Task: estimate the GGA-PBEsol result for the vanadium molybdenum nitride VMoN2 in P-6m2, No. 187.
Answer: E_f -0.96 eV/atom

Task: estimate the GGA-PBEsol result for intermetallic WIr8 in I4/mmm, No. 139.
Answer: E_f -0.16 eV/atom

Task: estimate the rev-vdW-DF2 result for the yttrium scandium indium oxide Y3ScIn4O12 in Pm, No. 6 (remark: doubtful: it includes the strain energy of another functional's geometry).
Answer: E_f -2.71 eV/atom

Q: What does GGA-PBEsol give for the rubidium sodium bromide Rb2Na3Br5 in C2/m, No. 12?
A: The E_f is -1.73 eV/atom.

Q: What does PET-MAD-S 1.6 (machine-learned potential) give for intermetallic AuZn2Sn in P4/mmm, No. 123?
A: The E_f is 0.04 eV/atom.

Q: What does AM05 give for intermetallic Ti2CrAg in P4/mmm, No. 123 (remark: doubtful: it includes the strain energy of another functional's geometry)?
A: The E_f is -0.03 eV/atom.

Experiment gives Fe3C (Pnma) a formation enthalpy of 25.1 kJ/mol (298 K).
Q: What does r²SCAN give for Fe3C (iron carbide) in R-3c, No. 167?
A: The E_f is 0.13 eV/atom.

Task: estimate the OFR2 result for intermetallic TaFeNi2 in P4/mmm, No. 123.
Answer: E_f -0.22 eV/atom

Task: estimate the PET-OMat-S (machine-learned potential) result for intermetallic CoAgAl6 in R-3, No. 148.
Answer: E_f 0.09 eV/atom

Q: What does r²SCAN give for ZnAl4Sb4Te in R3m, No. 160 (remark: doubtful: it includes the strain energy of another functional's geometry)?
A: The E_f is -0.31 eV/atom.

Task: estimate the vdW-DF2 result for the lithium barium copper oxide LiBa2CuO4 in P4/mmm, No. 123.
Answer: E_f -2.21 eV/atom

Q: What does HSE give for Ag2MgSiTe4 in I-4, No. 82?
A: The E_f is -0.39 eV/atom.